Computed values

r2SCAN+rVV10//rev-vdW-DF2 gives an adlayer of cymene on Ru(10-11) (1.59 nm² cell, cymene: p-cymene) (remark: not checked against measurements; at best metastable in rev-vdW-DF2; a forced packing, past saturation) a mean adsorption energy per adsorbate (negative if bound) (3.2 per nm²) of -0.59 eV and a mean adsorption energy per adsorbate (negative if bound) (3.8 per nm²) of 0.70 eV.
rev-vdW-DF2 gives the molybdenum (321) surface with adsorbed CO (slab cell with a surface area of 1.11 nm²) (remark: the surface itself rearranges; at best metastable in rev-vdW-DF2; a forced packing, past saturation; lies above a mixture of thinner and denser layers in rev-vdW-DF2) a mean adsorption energy per adsorbate (negative if bound) (18.9 per nm²) of -1.12 eV.
r2SCAN+rVV10//rev-vdW-DF2 gives an adlayer of NO on the Al-terminated (110) surface of Al3Ti (slab cell with a surface area of 1.4 nm²) (remark: not checked against measurements; the surface itself rearranges) a mean adsorption energy per adsorbate (negative if bound) (4.3 per nm²) of -2.89 eV.
r2SCAN+rVV10//rev-vdW-DF2 gives adsorbed NO on Si-terminated IrSi(011), with lattice axes ordered b < a < c (slab cell with a surface area of 1.57 nm²) (remark: not checked against measurements; the surface itself rearranges; may be too high, as it was run without spin) a mean adsorption energy per adsorbate (negative if bound) (6.4 per nm²) of -1.77 eV and a mean adsorption energy per adsorbate (negative if bound) (7.6 per nm²) of -1.60 eV.